Computed values

* hydrogenated amorphous silicon, with 10% H (modelled as H12Si108), reaction Si-H + H2S → Si-SH + H2 of one molecule with one Si-H bond, at one 1.49 Å bond picked for a low transition state, with the attacked Si bonded to 1 H and 3 Si, and the leaving H to 1 Si, with the molecule beside it, before it reacts: r2SCAN+rVV10 (remark: a learned potential made the glass) distance of the departing hydrogen atom from the attacked silicon atom 1.49 Å, distance of the molecule's sulfur atom from the attacked silicon atom 4.00 Å, S(molecule)–H(transferred) distance 1.34 Å, distance d between the departing hydrogen and the hydrogen being transferred 2.17 Å
* β-Si3N4(0001) surface bearing 6.0 NH2 and 6.0 NH per nm², with 5.3 HCl per nm² adsorbed, removal of one surface atom as SiCl4(g), 1.50 nm² supercell: RPBE//r2SCAN+rVV10 (remark: not checked against measurements; an upper bound) removal energy at the easiest site found, with any ligands taken from the surface 4.69 eV
* decomposition of surface-bound CHCHCCH(O)CH2CH2CC to surface-bound CHCHCCH(O)CH2CHCC and hydrogen adatom on Rh(100): harmonic transition-state theory on r2SCAN+rVV10//rev-vdW-DF2 (remark: the same calculation in rev-vdW-DF2 missed its lab check on barriers) decadic logarithm of the forward rate coefficient in s⁻¹ at 200 °C 2.7, decadic logarithm of the forward rate coefficient in s⁻¹ at 300 °C 4.6, decadic logarithm of the forward rate coefficient in s⁻¹ at 400 °C 5.9, log10 k_b (s⁻¹ per site, unit coverages) at 300 °C 7.3
* amorphous InGaZnO4 of low density (4.75 g/cm³), In atom (neighbours O at 2.05, 2.11, 2.19, 2.23 and 2.34 Å; H at 2.13 Å; nearest metal Zn at 3.01 Å; 2.13 Å from the defect) at an O vacancy holding one H (charge 0; as H on metal; the missing O was bonded to 2 In and 1 Zn; nearest metals In at 2.1 Å, Zn at 2.2 Å, In at 2.4 Å, Ga at 3.1 Å and Ga at 3.8 Å): HSE06 on r2SCAN geometries (remark: not checked against measurements; a learned potential made the glass; it may ionize in a larger cell; this method's Ga and In couplings were 30 to 70% too small in two measured radicals; the isotropic part lacks core polarization; this form is never the stable one in HSE06) A_iso(¹¹⁵In) 152 MHz, ¹¹⁵In A-tensor principal value (smallest by absolute value) 145 MHz, principal value of A(¹¹⁵In) with the second-largest magnitude 145 MHz, principal ¹¹⁵In hyperfine coupling constant of greatest magnitude 167 MHz
* the reaction CH3CH2I* → CH2CH2I* + H* on Ir(111) precovered with 7.8 Cl per nm², 1.03 nm² cell: rev-vdW-DF2 (remark: not checked against measurements; the search may have missed a lower arrangement of the layer) reaction energy with each species adsorbed separately 1.01 eV
* interstitial H near the nitrided SiO2/4H-SiC(11-20) interface, site in a-SiO2 at 1.4 Å from interface no. 1, bound to 1 N in the +1 state and to 1 Si in the -1 state: HSE (remark: one site in one model; a metastable level; the H stays a proton, with its electrons on the stack's own atoms; this method missed its lab check) thermodynamic transition level ε(0/-1) relative to the 4H-SiC valence band maximum 1.75 eV, 0/-1 defect level measured down from the conduction-band bottom of 4H-SiC 1.38 eV, thermodynamic transition level ε(0/-1) relative to the valence band maximum of amorphous SiO2 4.29 eV, CTL (0/-1) depth below the a-SiO2 CBM 3.18 eV
* the reaction Ni(CH2CHCH2)(Cp)* → Ni(Cp)* + CH2CHCH2* on Al/Ni-terminated NiAl(110) precovered with 22.4 Ni per nm², 0.94 nm² cell: optB88-vdW//rev-vdW-DF2 (remark: the same calculation in rev-vdW-DF2 missed its lab check on clean surfaces' barriers; the surface itself rearranges; the layer rearranges into a higher form than its reference, and a lower one may exist; only an estimate, as no saddle converged; it binds differently on the clean surface; the clean surface's value is doubtful) transition-state energy relative to that on the clean surface, both referenced to the gas phase -3.67 eV
* bare Ta(110), surface Ta atom (bonded to 10 Ta, and to B and Cl of the adsorbate; 0.1 Å above the adsorbate-free surface's top heavy atom; one of 2 alike) beside the adsorbed product of the step BCl3 → BCl2* + Cl*, coverage 0.81 per nm²: r2SCAN on r2SCAN+rVV10 geometries (remark: the product may have lower forms) ground-state q_Bader(Ta) 0.19 e, Bader charge on Ta in the core-hole state, including the charge of the hole -0.51 e
* Ge(110) with a full H monolayer, one per outermost Ge, plus 8.8 adsorbed O per nm², removal of one surface atom as Ge(g), 1.36 nm² supercell: r2SCAN+rVV10 (remark: not checked against measurements; an upper bound) removal energy at the easiest site found, with any ligands taken from the surface 5.88 eV
* Si-site P complexed with H in the vicinity of the Si(001)–SiO2 interface, 7.8 angstroms inside the silicon from interface 1: TASK (remark: one site in one model; shallow levels aren't counted; the passivant doesn't stay bonded at the defect) preferred charge state for a Fermi level at the Si valence-band edge 2 e, q at E_F = E_CBM of Si 0.00 e
* MgO [Fm-3m], F on O's site next to Ga on Mg's site, charge +1, spin 1/2, about C4v symmetry, nucleus: F with 5 Mg at 1.95 to 2.21 Å, part of the defect, 2.55 Å from the atom with the most spin: PBEsol on HSE06 geometries (remark: this charge is never the stable one; in a test radical the isotropic part was over 25% off the all-electron value) isotropic part of the fluorine-19 hyperfine coupling 935 MHz, anisotropic ¹⁹F hyperfine constant b (A∥ = a + 2b) 66.3 MHz
* α-quartz SiO2 [P3221], Hf on Si's site next to Zr on Si's site, charge -1, spin 1/2, about C1 symmetry, nucleus: Zr with 4 O at 1.97 to 2.00 Å, part of the defect and with the most spin: HSE (remark: hardly checked against measurements for such a metal; a lower, rearranged state exists; the orbital term is left out, and may be large; the isotropic part lacks core polarization) Zr-91 spin-dipolar hyperfine constant A_dip (A∥ = A_iso + 2A_dip) -12.3 MHz